We ran AM05 on BiRuO3 (R3m) and found that its calculated electronic band gap is 0.00 eV.